r2SCAN+rVV10 predicts that a surface O atom (bonded to 2 Al, and to Al of the adsorbate; level with the adsorbate-free surface's top heavy atom) beside intact adsorbed AlMe2Cl on bare amorphous Al2O3 (coverage 0.90 per nm²) (remark: one small patch, and a learned potential made the glass; at best metastable, as a reacted form is lower) has a shortest O–Al bond length of 1.76 angstrom, a longest O–Al bond length of 1.85 angstrom and a surface–adsorbate O–Al bond length of 1.81 angstrom.